HSE06 run on near-interface H interstitial in nitrided SiO2/4H-SiC on the polar faces, 1.0 Å into the amorphous SiO2 from interface 2, the C face, (000-1), of 4H-SiC against nitrided SiO2, bonded to 1 O at charge +1, bonded to 1 O at charge -1 (remark: one site in one model; the H stays a proton, with its electrons on the stack's own atoms; this method missed its lab check) finished: E_vert(0 → -1) − EV in 4H-SiC = 2.77 eV, E_rel (q: 0 → -1, after the vertical transition) = 1.38 eV, E_vert(-1 → 0) − EV in 4H-SiC = 0.65 eV, E_rel (q: -1 → 0, after the vertical transition) = 0.74 eV, ΔQ = (Σ mi ΔR_i²)^½ between charge states 0 and -1 = 3.0 amu^½ Å